First-principles data

crystal	space group	system	theory	remark	result
RuIr2Co2	R-3m	(0001) surface, 10.5 Å film	GGA-PBEsol	-	magnetic moment 0.55 μB per atom
CsBeBr3	R3m	selenium incorporated on the bromine sublattice, 1 in 27	SOGGA11	-	net spin moment of the cell 1 μB; largest spin moment on one atom 0.484 μB
monoclinic LaTaO4	P21/c	Y substituting for La, 25% Y	HSE	-	lattice constant a 7.689 Å; lattice constant b 5.506 Å; lattice constant c 7.720 Å; mean distance from the doped site to its 8 nearest neighbours 2.478 Å; change in volume per atom -1.851 %
Rb4Au2O	C2/m	(010) slab, 4.3 Å film	HSE	-	electron affinity 0.88 eV
wurtzite GaP	-	nickel incorporated on the gallium sublattice, 1 in 18	r²SCAN	doubtful: the moment doesn't fit the electron count, so bands are partly filled on this k-mesh	net spin moment of the cell 2.249 μB; largest spin moment on one atom 1.099 μB
Rb3MgH5	I4/mcm	sodium incorporated on the rubidium sublattice (8-fold site), 1 in 12	HSE	doubtful: the result may have an error that comes from the set-up or the analysis	mean distance from the doped site to its 8 nearest neighbours 3.052 Å
Ti6TeSe	Pm-3	-	optB88-vdW	-	theoretical band gap 0.00 eV
SrCaAuAl	Amm2	neutral calcium self-interstitial, 24-atom cell, from the pure elements	LDA	doubtful: it includes the strain energy of another functional's geometry	formation energy 0.98 eV
Sr4Ir3PtSi4	I-42m	-	PET-MAD-S 1.6 (machine-learned potential)	-	formation energy -0.80 eV per atom
Ti2VC2	C2/m	neutral vanadium vacancy, 30-atom cell	SG4	doubtful: the average over energy may be far from the value at the Fermi level itself, and can even change the other way	density of states within about 0.4 eV of the Fermi level 0.566 states/eV per atom
MoCr8	I4/mmm	-	PET-OMat-S (machine-learned potential)	without LO-TO splitting	highest zone-center phonon 343 cm⁻¹
Mg5Zn3	C2/m	gold incorporated on the zinc sublattice (next to 8 Mg and 4 Zn), 1 in 12	optB88-vdW	doubtful: it includes the strain energy of another functional's geometry	substitution energy -1.17 eV
MgCdZn2Se4	Cm	(010) slab, 8.2 Å film	GGA-PBEsol	-	electron affinity 3.95 eV
Mg2CrFeAl2O8	Imm2	-	optB88-vdW	not the ground state	magnetic moment 0.54 μB per atom
Ag2ZnSnS4	I-42m	beryllium incorporated on the silver sublattice, 1 in 8	r²SCAN	-	theoretical widest gap near the Fermi level 0.533 eV; theoretical gap between filled and empty levels 0.000 eV
VSn	-	(10-11) film, about 8 Å thick, with In for the outermost Sn	r²SCAN	doubtful	work function 3.75 eV
InGaS2	C2/c	(010) slab, 11.9 Å film	HISS	-	theoretical band gap 0.81 eV
YWN3	R3c	neutral yttrium-on-tungsten antisite, 40-atom cell	optB88-vdW	-	net spin moment of the cell 3 μB; largest spin moment on one atom 0.260 μB
Nb3Zr3GeSi2	P-62m	-	HSE	-	theoretical band gap 0.00 eV
Sr3Ti2O6	I4/mmm	(101) surface, 7.6 Å film	r²SCAN	-	work function 2.00 eV
Pb4Si4Ge3C5	Imm2	-	r²SCAN	-	formation energy 0.57 eV per atom
Sn4GeS4Se	Cm	neutral S vacancy (site 2 of 4), 30-atom cell	OFR2	-	theoretical gap between filled and empty levels 0.000 eV
BaCa4Te5	C2/m	-	GGA-PBEsol	-	lowest optical phonon at the zone centre (negative if imaginary) 53.21 cm⁻¹
Ti4AuN3	P63/mmc	-	r²SCAN+SOC	doubtful: it includes the strain energy of another functional's geometry	formation energy -1.60 eV per atom